Calculated properties

crystal  space group  functional  remark  ω_LO(q → 0) [cm-1]  lab value
monoclinic magnesium wolframate  -  revPBE+D3  the highest of several in any direction  900  -
tetragonal tungsten tetrachloride oxide (WOCl4)  I4  r²SCAN  the highest of several in any direction  922  -
rhombohedral chromic bromide (CrBr3)  R-3  revPBE+D3  D3 may have made this false; the highest of several in any direction  303  -
dicesium tin hexaiodide double perovskite  -  HSE06  the highest of several  178  -
trigonal rubidium hexafluorozirconate (Rb2ZrF6)  P-3m1  revPBE+D3  the highest of several in any direction  552  -
Cs2HfF6  P-3m1  PBE0  the highest of several in any direction  527  -
rocksalt ytterbium(II) telluride  -  PBEsol  the same as its TO mode, since it is a metal in this method  125  zone-centre LO phonon 145 cm⁻¹ (IR)
trigonal bismuth tellurium iodide (BiTeI)  P3m1  LDA  the highest of several in any direction  154  -
scheelite-type lead molybdenum oxide  -  PBE0  the highest of several in any direction  923  -
wurtzite AlN  P63mc  r²SCAN  the highest of several in any direction  924  zone-centre LO phonon 912 cm⁻¹ (hexagonal, single crystal, E1, infrared spectroscopy)
alpha′-digallium trisulfide  Cc  r²SCAN  the highest of several in any direction  431  Ga2S3 (γ, F-43m): zone-centre LO phonon 10.8 THz (298 K, infrared reflectivity)
orthorhombic lithium nickel phosphate (LiNiPO4)  Pnma  BLYP  the highest of several in any direction  1088  -
stibnite diantimony trisulfide  Pnma  PBE  the highest of several in any direction  331  -
ilmenite-type cobalt titanium trioxide  -  B3LYP  the highest of several in any direction  756  -
1T-platinum disulphide  P-3m1  PBEsol  the highest of several in any direction  323  -
rocksalt lanthanum monosulphide  -  optB88-vdW  the same as its TO mode, since it is a metal in this method  259  -
CaWO4  I41/a  BLYP  the highest of several in any direction  854  -
tetragonal cadmium silicon diphosphide (CdSiP2)  I-42d  r2SCAN+D3  the highest of several in any direction  512  -
Cr2O3  R-3c  PBEsol+U, on the crystal relaxed again in that  the highest of several in any direction  713  -
rocksalt titanium(III) nitride  -  LAK  the same as its TO mode, since it is a metal in this method  523  -
orthorhombic palladium diselenide  -  B3LYP  it relaxed far from the starting structure; the highest of several in any direction  247  -
CuCrO2  R-3m  PBE+D3  the highest of several in any direction  718  -
alpha-sodium tetrathioantimonate  -  PBE0  the highest of several in any direction  414  -
cubic perovskite potassium metatantalate  -  PBEsol  the highest of several  789  -